{"formula": "TaWSi₄", "sg": "#12", "xc": "r²SCAN", "ωp [eV]": 4.36, "rms band velocity at the Fermi level [×10⁵ m/s]": 6.68, "figure of merit ρ0λ [×10⁻¹⁶ Ω m²]": 18.0, "smallest principal plasma frequency [eV]": 3.24, "largest principal plasma frequency [eV]": 4.93, "resistivity–mean free path product along the best axis [×10⁻¹⁶ Ω m²]": 14.7}
{"formula": "B2 MgRh", "xc": "r²SCAN", "ωp [eV]": 7.19, "rms band velocity at the Fermi level [×10⁵ m/s]": 8.05, "figure of merit ρ0λ [×10⁻¹⁶ Ω m²]": 7.74}
{"formula": "BaAgCu₂F₈", "sg": "#82", "xc": "r2SCAN+U", "ωp [eV]": 0.95, "rms band velocity at the Fermi level [×10⁵ m/s]": 1.14, "figure of merit ρ0λ [×10⁻¹⁶ Ω m²]": 70.3, "smallest principal plasma frequency [eV]": 0.14, "largest principal plasma frequency [eV]": 1.16, "resistivity–mean free path product along the best axis [×10⁻¹⁶ Ω m²]": 47.3}
{"formula": "LaAu₂Al₄Ge", "sg": "#129", "xc": "r²SCAN", "ωp [eV]": 4.10, "rms band velocity at the Fermi level [×10⁵ m/s]": 7.94, "figure of merit ρ0λ [×10⁻¹⁶ Ω m²]": 25.3, "smallest principal plasma frequency [eV]": 3.01, "largest principal plasma frequency [eV]": 4.54, "resistivity–mean free path product along the best axis [×10⁻¹⁶ Ω m²]": 21.4}